chalcopyrite cadmium silicon arsenide, +2% biaxial strain parallel to (100), zero out-of-plane strain | HISS (remark: without LO-TO splitting) | highest phonon wavenumber at q = 0 (without LO–TO splitting) 392 cm-1
HfZr3O (Pm-3m) | SCAN | heat of formation -1.23 eV atom⁻¹
Zn4Al3GaAs4O4 (P1) | r2SCAN (remark: doubtful) | ε<sub>∞</sub> (isotropic average) 7.714 | n<sub>avg</sub> (long-wavelength limit, mean over directions) 2.777
ordered Sc<sub>0.5</sub>Ga<sub>0.25</sub>Al<sub>0.25</sub>N (P4/mmm, #123) | PBEsol | heat of formation -1.30 eV atom⁻¹
MoSi2-type Au<sub>2</sub>Al, +3% biaxial strain parallel to (110) | HSE06 | calculated bandgap energy 0.00 eV; vs measured: unstrained Au2Al (phase not stated): band gap 0 eV (metallic, no gap)
rhombohedral perovskite potassium niobate, +4.5% [11-20] uniaxial strain | TASK | calculated lowest direct bandgap 4.190 eV
Li<sub>3</sub>LuBr<sub>6</sub> (R3, #146) | r2SCAN (remark: without LO-TO splitting) | highest phonon wavenumber at q = 0 (without LO–TO splitting) 262 cm-1
CaZn2O3 (P31m) | PET-OMAD-S (machine-learned potential) (remark: without LO-TO splitting) | highest phonon wavenumber at q = 0 (without LO–TO splitting) 569 cm-1
Zn3S2Te (P3m1), -1% biaxial strain in the (0001) plane | PET-MAD-S 1.6 (machine-learned potential) | strain energy 1.856 meV/atom | mean in-plane stress σ<sub>∥</sub> (positive = tensile) -1.343 GPa
AuSn<sub>2</sub> (Pnnm, #58) | r2SCAN-L | density of states within about 0.2 eV of the Fermi energy 0.328 states/eV per atom
Ta3Al5 (Fmm2) | r2SCAN | ρ(300 K) 83.9 μΩ cm
MnCu2Al (Fm-3m), on the lattice of MnNi2Al | r2SCAN | avg. NN distance r<sub>NN</sub> 2.496 Å | mean distance between the copper site and the 8 closest atoms 2.496 Å